First-principles data

Crystal, System, Theory, Remark, ΔE_TS (vs. separated reactants) [eV], E_a from the adsorbed state [eV], "Increase in TS energy caused by the inhibitor, relative to the uninhibited surface, each at its best site [eV]", "Final-state energy with products adsorbed, relative to reactants at infinite separation [eV]", "Reaction energy to the fully separated products, referenced to the separated reactants [eV]"
amorphous SiO2 surface bearing 4.1 OH groups per nm², "reaction O-H* + HfCl4 → O-HfCl3* + HCl at a full inhibitor layer of trimethoxy(phenyl)silane (bound by SiPh(OMe)3 + H* → SiC8H11O2* + CH4O; 2.1 per nm²), surface cell area 1.45 nm²", ωB97M-V//r2SCAN+rVV10, not checked against measurements; one patch of a glass that a learned potential made; the slab has a lower form, -0.78, 0.86, -0.07, -1.13, -0.77